Computed values

r2SCAN+rVV10 run on Na3As (Fm-3m, No. 225) finished: bulk modulus = 28 GPa [experiment: Na3As (β): bulk modulus = 35.4 GPa]
r2SCAN run on Ca8Sb4H2IBr (I422) finished: energy of formation = -1.02 eV per atom